Task: estimate the GGA-PBE result for HfGeSi2O8 (Cmm2).
Answer: electron effective mass 0.44 m0

Q: What does GGA-PBE give for Sr2ZrSnO6 (Pmm2)?
A: The electron effective mass is 0.31 m0.

Task: estimate the GGA-PBEsol result for Ca2ZrTiO6 (calcium zirconium titanium oxide) (I4/m) (remark: doubtful).
Answer: electron effective mass 0.92 m0

Q: What does GGA-PBE give for ScGa2AlN4 (scandium gallium aluminum nitride) (P-42m) (+1% biaxial strain in the (001) plane, other dimensions held)?
A: The electron effective mass is 0.27 m0.